Computed values

A surface Ru atom (bonded to H, 6 Al and 4 Ru; 0.1 Å above the adsorbate-free surface's top heavy atom) beside reacted AlHMe2 (split into C2H6Al (on Ru) and H (on Ru)) on clean RuAl(110) (coverage 1.00 per nm²) was studied in PBEsol ΔSCF on r2SCAN+rVV10 geometries (remark: its lab check passed, but had no case like this; its calibration, in a metal, may not carry over; other products may be lower), where its binding energy Eb of the ruthenium 3d5/2 level with respect to the Fermi energy after calibration to one experimental line equals 278.62 eV. Within CCSD(T) with measured sublimation enthalpies and rev-vdW-DF2's formation energy of the solid, the reaction 3 Al(C2H5)3(g) + IrF6(g) → IrAl(s) + 2 AlF3(g) + 9 C2H4(g) + 9/2 H2(g) is found to have a reaction enthalpy at 298 K of -10.77 eV. Within PBE0-D3(BJ)/SMD//B3LYP-D4, the reaction of H2O2 with YF2(H2O)–OY(OH)2(H2O) (model compound for Y2O3) in water that cleaves the Y–O linkage but not the reagent's O–O bond (3 further explicit waters, etchant at 1 mol/L, a path on which the metal first binds the new group) (remark: this method missed its lab check; includes the metal's uptake of water; the metal may hold too few waters; forms with a further bridge, which can be much lower, were left out) is found to have a free energy of the pre-reaction complex with respect to the isolated reactants at 25 °C of -51.1 kJ mol⁻¹, a free energy of TS1 (Y–O formation with H transfer) relative to the isolated reactants at 25 °C of -37.0 kJ mol⁻¹, a Gibbs free energy of the intermediate (bond intact, new non-water ligand on the metal) relative to the separated reactants at 25 °C of -74.5 kJ mol⁻¹, a Gibbs energy of the second transition state relative to the separated reactants (Y-O forms and Y-O breaks, 25 °C) of -44.5 kJ/mol and a product-complex free energy at 25 °C, referenced to the free reactants of -44.0 kJ mol⁻¹. An O atom (bonded to 1 In, 1 Ga and 1 Zn at 1.80 to 2.05 Å) in InGaZnO4 (amorphous, low density, 5.24 g/cm³) (defect-free, quenched sample 4) was studied in HSE06 on r2SCAN geometries (remark: such values missed their lab check; a learned potential made the glass), where its C_Q(¹⁷O) equals -5.60 MHz. substitutional Ta at the Mo site in a freestanding 2H-MoS2 monolayer under a tensile biaxial strain of 4% was studied in r2SCAN+rVV10 (remark: a lower bound, as the guest's own compounds aren't counted; not checked against measurements), where its formation energy of the neutral defect under Mo-rich conditions, with μ_Ta referenced to bcc Ta equals -1.00 eV and its formation energy of the neutral defect under S-rich conditions, with μ_Ta referenced to bcc Ta equals -3.63 eV. Within scalar-relativistic CCSD(T), an isolated system of one neutral fluorine atom and one neutral neon atom (lowest electronic state found, head-on collision, by centre-of-mass energy) (remark: not checked against measurements) is found to have an internuclear separation at closest approach for E = 1000 eV of 0.2948 Å and an internuclear separation at closest approach for E = 3000 eV of 0.166 Å. A Zn atom (neighbours O at 1.85, 1.89 and 1.91 Å; nearest metal Ga at 2.89 Å; 4.3 Å from the defect) at an O vacancy (charge +1; the missing O was bonded to 3 Ga; nearest metals Ga at 1.9 Å, Ga at 2.1 Å, Ga at 2.4 Å, Ga at 2.8 Å and Zn at 3.1 Å) in non-crystalline Ga-Zn oxide of metal composition Ga:Zn = 2:1 was studied in r²SCAN (remark: a learned potential made the glass; this form is never the stable one in HSE06), where its local s spin magnetization inside the PAW sphere equals 0.004 electrons, its spin-up minus spin-down p occupancy of the atom's PAW sphere equals 0.002 electrons and its d-projected spin population within the atomic PAW sphere equals 0.001 electrons. Cs5Hg19 [#87] (r2SCAN structure) was studied in HSE06, where its specific Sharvin conductance, (001) plane equals 0.109 ×10¹⁵ S/m², its specific Sharvin conductance, (100) plane equals 0.179 ×10¹⁵ S/m², its specific Sharvin conductance, (110) plane equals 0.176 ×10¹⁵ S/m², its specific Sharvin conductance, (101) plane equals 0.152 ×10¹⁵ S/m² and its specific Sharvin conductance, (111) plane equals 0.161 ×10¹⁵ S/m². the gas-phase dissociation ZnCl2(AsH3) → ZnCl(AsH3) + Cl was studied in r2SCAN-D4//ωB97X-D3(BJ) (remark: not checked against measurements), where its BDE at 0 K equals 4.46 eV. Sb substituting for Si at the metastable form of the coincidence interface of Si-terminated NiSi2(111) with O-terminated α-quartz SiO2(0001) (substituting on the most compressed Si site, one solute atom per 0.88 nm², matched at 7:4 surface cells, rotated by 19.1°, SiO2 strained by 2.4% and 2.4%) was studied in r²SCAN (remark: not checked against measurements; an idealized interface, with no sites tried inside the SiO2; the partner has distorted; the clean interface may be only metastable; the solute relaxes over 1 Å off that site), where its solute segregation energy, referenced to a substitutional site in bulk NiSi2 (negative values favour segregation) equals 0.15 eV. Within RPBE//rev-vdW-DF2, N2H4* → 2 NH2* on Mo(110) is found to have an activation energy from the adsorbed reactant of 0.27 eV and an ETS − E(gas-phase reactant) of -0.64 eV. Within optB88-vdW//rev-vdW-DF2, dissociation of adsorbed CH3CHCHC into adsorbed CH2CHCHC and an adsorbed H atom on Al-terminated γ-TiAl(110) (remark: the same calculation in rev-vdW-DF2 missed its lab check) is found to have an activation energy from the adsorbed reactant of 1.25 eV. Within r2SCAN-D4//ωB97X-D3(BJ), the gas-phase dissociation RuCpMe(CO)2 → RuMe(CO)2 + Cp (remark: not checked against measurements) is found to have a BDE at 0 K of 4.06 eV. atomic H adsorbed on bare CoSi2(111), ending in a Si-Co-Si trilayer (coverage 0.91 per nm²) was studied in rev-vdW-DF2, where its shortest H-Co bond length between adsorbate and surface equals 1.61 Å. Within r2SCAN+rVV10, the clean p(2×2)-reconstructed Ge(100) surface with asymmetric (buckled) dimers after uptake of 1.6 HCl/nm² (1.28 nm² cell) (remark: from a provisional projection) is found to have a mean ICOHP of the intact Ge–Ge back bonds before modification, for surface Ge bonded to 1 Cl of the added atoms of -4.59 eV and a mean ICOHP of the intact Ge–Ge back bonds after modification, for surface Ge bonded to 1 added Cl of -5.00 eV. Within r2SCAN on HSE06 geometries, a carbon–silicon divacancy (V_C–V_Si) in 4H-carborundum (4H polytype, charge -3, spin 1/2, on the hexagonal site of C and the quasi-cubic site of Si, about Cs symmetry, nucleus: Si with 4 C at 1.88 Å, 3.06 Å from the atom with the most spin, mean of 2 alike) is found to have a Voronoi spin population of the atom of 0.018 electrons.